DFT results

r2SCAN+rVV10 predicts that BaSc₂Bi₂ [I4/mmm] has a spontaneous magnetization of 0.14 T and a spin polarisation P(E_F) of 59 %.
HSE06 hybrid DFT gives RbCuAu₂S₂ [C2/m] a calculated minimum direct energy gap of 2.59 eV, a calculated E_g^SOC of 1.86 eV and a calculated lowest direct energy gap with spin–orbit effects of 2.45 eV.
r2SCAN shifted to the HSE06 gap predicts that Na₂CuAlAs₂ [Ibam] has a RI (long-wavelength limit) of 2.99, a high-frequency dielectric constant of 8.95, a real refractive index (589 nm) of 3.55, an optical birefringence (λ → ∞) of 0.250, a refractive-index anisotropy at 589 nm of 0.364 and a photon energy at which the direct absorption coefficient reaches 1 μm⁻¹ of 1.75 eV.
r2SCAN meta-GGA predicts that Y₂ScAuC [P4/mmm] has a spontaneous magnetization of 0.032 T and a spin polarisation P(E_F) of -25 %.
HSE06 hybrid DFT gives Li3MnV(P2O7)2 [P1] a largest magnitude of the magnetisation integrated over one Mn-centred atomic sphere of 4.19 Bohr magnetons and a largest magnitude of the magnetisation integrated over one V-centred atomic sphere of 1.56 Bohr magnetons.
r2SCAN meta-GGA gives Y₃Sc₂Sn₃ [P6₃/mcm] a (ρλ)_max (worst transport axis) of 50.2 ×10⁻¹⁶ Ω m² and a spin polarization of the current of 57 %.
r2SCAN+U gives Rb3PuO4 [P2/c] a minimum plutonium–oxygen bond distance d_min of 2.06 angstrom and a minimum rubidium–oxygen bond distance d_min of 2.69 angstrom.
r2SCAN meta-GGA predicts that CaNi2AsN [Cmcm] has a (ρλ)_max (worst transport axis) of 39.3 ×10⁻¹⁶ Ω m².
r2SCAN meta-GGA predicts that LiMo₂SbO₈ [C2/c] has a volume per atom of 12.2 Å3/atom.
r2SCAN+rVV10 gives K2ThCl6 [P21/c] an absolute value of eQV_zz/h at the thorium nucleus of 398 MHz and a Th NQR frequency ν_NQR (highest line) of 108 MHz.
r2SCAN+rVV10 gives NaC₃H₂O₃N₃·H₂O [P-1] a number of electrons in occupied 2p states per C atom of 1.8, a carbon 2p band centre (filled states only, valence band top at zero) of -6.25 eV, a number of electrons in occupied 2p states per O atom of 4.8, an oxygen 2p band centre (filled states only, valence band top at zero) of -2.55 eV, a number of electrons in occupied 2p states per N atom of 3.9 and a nitrogen 2p band centre (filled states only, valence band top at zero) of -4.69 eV.
r2SCAN meta-GGA predicts that Cu₄ZnSn [F-43m] has a volume-specific absorption cross-section σ_abs/V of a small sphere in H₂O (400–700 nm) of 13 μm²/μm³ and a volume-specific absorption cross-section σ_abs/V of a small sphere in H₂O (700–1350 nm) of 2.0 μm²/μm³.